Calculated properties

According to r²SCAN+rVV10, the reaction Hf(MeCp)2Me2 → C14H19Hf* + H* (by C-H scission; Hf(MeCp)2Me2 = dimethylbis(methylcyclopentadienyl)hafnium) at a full inhibitor layer of butanethiol (bound by BuSH → C4H9S* + ½ H2; 5.7 per nm²), less one molecule per cell, on bare Ru(0001) (1.57 nm² cell) has a Bader charge of the reacting Ru atom at the transition state of 0.08 e, a Bader charge of the reacting C atom at the transition state of -0.13 e and a Bader charge of the reacting H atom at the transition state of -0.05 e. According to r²SCAN+rVV10, the reaction Ru(EtCp)2 → C14H17Ru* + H* (by C-H scission, and then H2O leaves to the gas; Ru(EtCp)2 = bis(ethylcyclopentadienyl)ruthenium) at a full inhibitor layer of pyridine (bound by pyridine → pyridine*; 1.9 per nm²) on Ru(0001) surface covered by disordered RuO2 with 3.8 OH/nm² (Ru native-oxide model) (1.57 nm² cell) (remark: one patch of a glass that a learned potential made; the reference layer relaxed to a lower form) has a Bader charge of the reacting Ru atom at the transition state of 1.38 e, a Bader charge of the reacting O atom at the transition state of -1.09 e, a Bader charge of the reacting C atom at the transition state of -0.39 e and a Bader charge of the reacting H atom at the transition state of 0.40 e.